First-principles data

crystal, case, method, nearest-neighbor P-Be distance (charge state 0) [Å], displacement of P from the lattice site in charge state 0 [Å], nearest-neighbor P-Be distance (charge state -1) [Å], displacement of P from the lattice site in charge state -1 [Å]
alpha-beryllium oxide, P atom occupying an O lattice site (P_O), hybrid DFT (HSE06), 1.94, 0.07, 1.91, 0.01